HSE06 run on In5Tl6AuCs8 (space group C2/c, #15) finished: theoretical smallest direct gap = 0.79 eV, theoretical fundamental gap including spin–orbit effects = 0.56 eV
r2SCAN run on AuS (space group C2/m, #12) finished: theoretical smallest direct gap = 1.53 eV
HSE06 run on OsFePb2O6 (space group I4mm, #107) finished: theoretical smallest direct gap = 2.45 eV, density = 9.65 g/cc, energy above the convex hull of competing phases = 30 meV/atom
HSE06 run on Pd3NiO8 (space group P4332, #212) finished: theoretical smallest direct gap = 3.07 eV